Computed values

Calculations on SiMe3(NMe2) adsorbed on GaAs(110), with one OH on each top Ga and one H on each top As (coverage 0.74 per nm², reacted: SiC5H16N (with H from the surface, unbound)) with r2SCAN+rVV10 (remark: not checked against measurements; the surface is metastable, as it has a lower form; other products may be lower) yield an adsorption energy with surface reaction, referenced to the gas-phase molecule (exothermic negative) of -1.50 eV. Calculations on Cl₂ adsorbed on the hydroxylated (0001) surface of wurtzite ZnO with 5.6 bridging OH per nm² (coverage 0.92 per nm², reacted: split into Cl (on Zn) and Cl (on O and Zn), 1 Cl-Cl bond opened) with r2SCAN+rVV10 (remark: not checked against measurements; the slab has an unscreened polarization field; other products may be lower) yield an adsorption energy with surface reaction, referenced to the gas-phase molecule (exothermic negative) of -2.29 eV. Calculations on Si₂Cl₆ on rutile TiO₂(110) with a fluorinated surface of 5.2 terminal and 5.2 bridging F per nm² (coverage 0.87 per nm², reacted: split into 2 × SiFCl3 (with F from the surface, unbound), 1 Si-Si bond opened) with r2SCAN+rVV10 (remark: not checked against measurements; electrons probably enter the slab's conduction band, so it's sensitive to the cell and method; depends on the slab's thickness; the surface is metastable, as it has a lower form; other products may be lower) yield an adsorption energy with surface reaction, referenced to the gas-phase molecule (exothermic negative) of -2.70 eV.